An O vacancy (charge +1; the missing O was bonded to 2 In and 1 Ga; nearest metals Ga at 1.3 Å, In at 2.3 Å, In at 3.0 Å, Zn at 3.1 Å and Zn at 3.6 Å) in a-InGaZnO4 (cooling rate 270 K/ps) was studied in LAK on r²SCAN geometries (remark: not checked against measurements; a learned potential made the glass; it may ionize in a larger cell; this form is never the stable one in HSE06), where its second-moment width √M_2 of the full In, Ga and H ESR hyperfine envelope equals 131.1 mT, its root-mean-square width of the entire electron spin resonance spectrum arising from indium, gallium and hydrogen hyperfine interactions (neglecting the nucleus that broadens it most) equals 40.5 mT and its spin participation number divided by the number of atoms in the cell (N ≈ 170) equals 0.032.